Calculated properties

## hydroxylated monoclinic HfO$_2$($\bar{1}$11) surface (2.3 terminal OH/nm², 2.3 bridging OH/nm²), O atom (in C3H7AlO; bonded to C and Al, and to Hf of the surface) of the adsorbed product of the step O-H* + O-AlMe(OiPr)* → (O)2Al(OiPr)* + CH4 (earlier: AlMe2(OiPr) monomer binds at O-H and loses Me as CH4), areal coverage of 0.76 per square nanometer
r²SCAN ΔSCF on r²SCAN+rVV10 geometries results
remark: its lab check passed, but had no case like this; the product may have lower forms
core-level O 1s binding energy (from the vacuum level of the adsorbate-free surface, calibrated to one measured line): 536.67 eV
core-level O 1s binding-energy shift (relative to the substrate's own line): 1.47 eV
initial-state part of the O 1s shift (relative to the substrate's own line): 0.53 eV
final-state (screening) part of the O 1s shift (relative to the substrate's own line): 0.94 eV

## low-density amorphous InGaZnO$_4$ (4.75 g/cm³), O atom (neighbours Ga at 1.88 Å (which has 4 O), In at 2.04 Å (4 O), In at 2.19 Å (4 O); 3.09 Å from the defect) at an O vacancy (charge +2; the missing O was bonded to 1 In, 1 Ga and 1 Zn; nearest metals In at 2.4 Å, Zn at 2.5 Å, Ga at 3.0 Å, Ga at 3.4 Å and Zn at 3.8 Å)
r²SCAN with half a core hole results
remark: such values missed their lab check; a learned potential made the glass; includes a lasting rearrangement of the glass
shift of the onset of the O K-edge absorption (relative to the same atom without the defect): -0.68 eV
shift of the centroid of the O K-edge absorption (relative to the same atom without the defect): -0.07 eV

## sinoite (Si$_2$N$_2$O), P–P complex (P$_{Si}$–P$_{Si}$), C1 geometry, q = 0
RPBE at r²SCAN's lattice results
bond length P-N (the shortest at the defect): 1.546 Å

## HfZrO4 (Pc), Sr on Hf's site, net spin 1 μB at charge +1 and 0 μB at charge 0
DFT (r2SCAN) results
remark: the same atoms are lower as another defect; the host itself traps this carrier about as well; this method missed its lab check
transition level above valence band (+1/0): 0.05 eV
transition level below conduction band (+1/0): 4.42 eV